Computed values

Q: What does r2SCAN+D3(BJ)-ATM give for the GeSiO4 (100) surface (Cmmm) (t_film = 6.1 Å)?
A: The CBM depth below vacuum is 4.44 eV.

Q: What does HSE06@PBE give for the (10-10) surface of GaAl5N6 (P31m) (4.7 Å film)?
A: The CBM depth below vacuum is 3.17 eV.

Q: What does DFT (LDA) give for the GaAl3Sb4 (11-20) surface (R3m) (t_film = 8.8 Å)?
A: The CBM depth below vacuum is 4.08 eV.

Task: estimate the DFT-PBE result for the (110) surface plane of BYNO (Ba2YNbO6) (Fm-3m) (t_film = 6.0 Å).
Answer: CBM depth below vacuum 2.76 eV

Q: What does DFT-PBE give for the In2CO (11-20) surface (P3m1) (t_film = 7.4 Å)?
A: The CBM depth below vacuum is 4.88 eV.

Q: What does rev-vdW-DF2 give for a 2D form of Ge2SSe (P21/m) (1 monolayer)?
A: The CBM depth below vacuum is 3.48 eV.

Q: What does PBE+U give for the rutile titanium dioxide (100) surface (P42/mnm) (t_film = 11.5 Å)?
A: The CBM depth below vacuum is 5.08 eV.
As measured, TiO2 (rutile, P42/mnm) has an electron affinity of 3.9 eV (approximate).

Q: What does revPBE give for the monoclinic AlGaO3 (100) surface (C2/m) (t_film = 5.2 Å)?
A: The CBM depth below vacuum is 4.32 eV.

Task: estimate the PBE+D3(BJ) result for the (11-20) surface plane of magnesium germanium nitride (MgGeN2) (P3m1) (t_film = 4.9 Å).
Answer: CBM depth below vacuum 4.18 eV

Q: What does DFT (LDA) give for a 2D form of Pt3Se5S (R3) (layer count 2) (remark: doubtful)?
A: The CBM depth below vacuum is 5.04 eV.

Q: What does DFT (LDA) give for the tetragonal zirconia (100) surface (t_film = 9.0 Å)?
A: The CBM depth below vacuum is 2.49 eV.
When ZrO2 (phase not stated) is measured, the electron affinity is 2.07 eV.

Q: What does DFT-HSE06 give for the (11-20) surface of Al2CTe (R3m) (3.6 Å film)?
A: The CBM depth below vacuum is 3.25 eV.

Task: estimate the DFT-PBE result for a sheet of Ga2TeSe (remark: doubtful).
Answer: CBM depth below vacuum 3.97 eV

Task: estimate the HSE06@PBE result for the (010) surface of GaAlSe3 (Cm) (7.6 Å film).
Answer: CBM depth below vacuum 4.07 eV

Q: What does DFT-HSE06 give for the Mg2CdZnO4 (11-20) surface (P3m1) (t_film = 5.0 Å)?
A: The CBM depth below vacuum is 3.33 eV.

Task: estimate the PBE+D3(BJ) result for a 2D form of SnGeS4 (P2/m) (1 monolayer).
Answer: CBM depth below vacuum 5.49 eV

Task: estimate the DFT-PBE result for the (11-20) surface plane of yttrium orthoaluminate (YAlO3) (R-3c) (t_film = 5.3 Å).
Answer: CBM depth below vacuum 2.32 eV

Task: estimate the PBE+D3 result for the (11-20) surface plane of indium sulfide (In2S3) (R-3) (t_film = 6.5 Å).
Answer: CBM depth below vacuum 4.22 eV

Task: estimate the HSEsol result for a sheet of Sb2S3 (R-3m) (3 layers).
Answer: CBM depth below vacuum 5.15 eV

Task: estimate the r2SCAN+rVV10 result for a 2D form of W2MoS3Se3 (Cm) (1 monolayer) (remark: doubtful).
Answer: CBM depth below vacuum 3.95 eV

Q: What does DFT-PBE give for the (010) surface of BiSeCl (Pnma) (8.3 Å film)?
A: The CBM depth below vacuum is 3.84 eV.

Task: estimate the PBE+D3(BJ) result for a 2D form of Sn3ZnO4 (Pmm2) (layer count 2) (remark: doubtful).
Answer: CBM depth below vacuum 2.75 eV

Q: What does DFT-PBEsol give for the (010) surface of TlVO3 (Pbcm) (16.4 Å film)?
A: The CBM depth below vacuum is 4.26 eV.

Q: What does DFT-PBEsol give for the InAlPAs (11-20) surface (R3m) (t_film = 6.2 Å)?
A: The CBM depth below vacuum is 4.81 eV.

Q: What does DFT (LDA) give for the (10-10) surface of PbS (P63mc) (7.1 Å film)?
A: The CBM depth below vacuum is 4.53 eV.
As measured, PbS (Fm-3m) has an electron affinity of 4.6 eV (300 K).

Q: What does DFT (LDA) give for the t-tellurium (0001) surface (t_film = 11.9 Å)?
A: The CBM depth below vacuum is 5.19 eV.
Measurements on Te (P3121) find an electron affinity of 4.6 eV.

Q: What does PBE+D3(BJ) give for the β-silicon nitride (0001) surface (P63/m) (t_film = 7.3 Å)?
A: The CBM depth below vacuum is 4.05 eV.
When Si3N4 (amorphous) is measured, the electron affinity is 2.1 eV.

Task: estimate the DFT-PBE result for a 2D form of SnGeSe4.
Answer: CBM depth below vacuum 5.45 eV

Q: What does optB88-vdW give for a 2D form of SnBiSbTe4 (R3m) (1 monolayer) (remark: doubtful)?
A: The CBM depth below vacuum is 4.29 eV.

Task: estimate the LAK result for the (110) surface of In2O3 (C2/m) (12.7 Å film).
Answer: CBM depth below vacuum 4.72 eV
In experiments on In2O3 (Ia-3), the electron affinity is 4.5 eV.

Q: What does DFT-r2SCAN give for a 2D form of vanadium(III) oxychloride (VOCl) (Pmmn) (layer count 2)?
A: The CBM depth below vacuum is 5.47 eV.

Task: estimate the HSE06@PBE result for the (110) surface of C (Fd-3m) (3.8 Å film, hydrogen-capped).
Answer: CBM depth below vacuum 0.89 eV